## MnInCl₆ (C2)
r²SCAN+U+rVV10 results
average Bader volume per Mn atom: 9.4 Å³
average Bader volume per In atom: 13.5 Å³
average Bader volume per Cl atom: 29.1 Å³

## KF4 (P4/mbm)
r²SCAN results
average Bader volume per K atom: 20.9 Å³
average Bader volume per F atom: 14.5 Å³

## C₅H₉FN₂O₃ (P2₁2₁2₁)
r²SCAN+rVV10 results
average Bader volume per C atom: 6.3 Å³
average Bader volume per H atom: 4.0 Å³
average Bader volume per O atom: 17.2 Å³
average Bader volume per N atom: 14.7 Å³
average Bader volume per F atom: 15.2 Å³

## Ba₃Ge₂As₄ (C2/c)
r²SCAN+rVV10 results
average Bader volume per Ba atom: 29.3 Å³
average Bader volume per Ge atom: 20.1 Å³
average Bader volume per As atom: 38.0 Å³

## Ag₅Au₆ (C2/m)
r²SCAN results
average Bader volume per Ag atom: 16.2 Å³
average Bader volume per Au atom: 19.6 Å³

## Bi₃O₅ (P1̄)
r²SCAN results
average Bader volume per Bi atom: 19.2 Å³
average Bader volume per O atom: 15.3 Å³

## LiCaIrH₆ (F4̄3m)
r²SCAN results
average Bader volume per Li atom: 4.0 Å³
average Bader volume per Ca atom: 12.6 Å³
average Bader volume per Ir atom: 20.4 Å³
average Bader volume per H atom: 8.1 Å³

## VNi₆Ir₂ (C2/m)
r²SCAN results
average Bader volume per V atom: 8.6 Å³
average Bader volume per Ni atom: 10.6 Å³
average Bader volume per Ir atom: 16.4 Å³

## Na4ZnP6O18·6H2O (P-1)
r²SCAN results
average Bader volume per Na atom: 9.0 Å³
average Bader volume per Zn atom: 8.6 Å³
average Bader volume per H atom: 1.8 Å³
average Bader volume per P atom: 2.9 Å³
average Bader volume per O atom: 17.4 Å³

## C₆H₉NO₃ (Pca2₁)
r²SCAN+rVV10 results
average Bader volume per C atom: 7.0 Å³
average Bader volume per H atom: 6.2 Å³
average Bader volume per O atom: 17.0 Å³
average Bader volume per N atom: 13.8 Å³

## Mg₃Cd (P6₃/mmc)
r²SCAN results
average Bader volume per Mg atom: 10.0 Å³
average Bader volume per Cd atom: 55.3 Å³

## Cs₂YbMgAs₂ (P4̄m2)
r²SCAN+rVV10 results
average Bader volume per Cs atom: 39.4 Å³
average Bader volume per Yb atom: 18.4 Å³
average Bader volume per Mg atom: 8.2 Å³
average Bader volume per As atom: 45.5 Å³

## RbBa₂TeO₆ (P2₁/c)
r²SCAN results
average Bader volume per Rb atom: 23.0 Å³
average Bader volume per Ba atom: 25.3 Å³
average Bader volume per Te atom: 8.4 Å³
average Bader volume per O atom: 16.0 Å³

## Cu₃AsSe₄ (P4̄3m)
r²SCAN results
average Bader volume per Cu atom: 14.8 Å³
average Bader volume per As atom: 20.4 Å³
average Bader volume per Se atom: 26.7 Å³

## CH7N3O4S (P21/c)
r²SCAN+rVV10 results
average Bader volume per C atom: 4.0 Å³
average Bader volume per H atom: 2.6 Å³
average Bader volume per O atom: 16.4 Å³
average Bader volume per N atom: 15.9 Å³
average Bader volume per S atom: 3.6 Å³

## Rb₃KCd₂H₈ (P3̄m1)
r²SCAN results
average Bader volume per Rb atom: 31.2 Å³
average Bader volume per K atom: 21.6 Å³
average Bader volume per Cd atom: 26.3 Å³
average Bader volume per H atom: 15.2 Å³

## RbLiN₂H₄S₂O₆ (P1̄)
r²SCAN results
average Bader volume per Rb atom: 26.7 Å³
average Bader volume per Li atom: 3.1 Å³
average Bader volume per N atom: 16.1 Å³
average Bader volume per H atom: 3.1 Å³
average Bader volume per S atom: 3.9 Å³
average Bader volume per O atom: 18.1 Å³

## NiIrP (F4̄3m)
r²SCAN results
average Bader volume per Ni atom: 10.3 Å³
average Bader volume per Ir atom: 17.4 Å³
average Bader volume per P atom: 11.4 Å³

## Ag₂Ga₂Al₃ (P1̄)
r²SCAN results
average Bader volume per Ag atom: 20.0 Å³
average Bader volume per Ga atom: 17.7 Å³
average Bader volume per Al atom: 13.9 Å³

## Nb3CuN (Cmcm)
r²SCAN results
average Bader volume per Nb atom: 14.9 Å³
average Bader volume per Cu atom: 16.0 Å³
average Bader volume per N atom: 10.0 Å³

## TiPd₅Al₄ (P4/mmm)
r²SCAN results
average Bader volume per Ti atom: 11.2 Å³
average Bader volume per Pd atom: 21.6 Å³
average Bader volume per Al atom: 6.5 Å³

## Y₃O (P6₃22)
r²SCAN results
average Bader volume per Y atom: 26.6 Å³
average Bader volume per O atom: 13.8 Å³

## Mn₄FeC₂ (C2)
r²SCAN results
average Bader volume per Mn atom: 10.3 Å³
average Bader volume per Fe atom: 10.5 Å³
average Bader volume per C atom: 10.0 Å³

## RbCoOsP₂ (I4̄m2)
r²SCAN results
average Bader volume per Rb atom: 25.6 Å³
average Bader volume per Co atom: 12.0 Å³
average Bader volume per Os atom: 19.2 Å³
average Bader volume per P atom: 22.1 Å³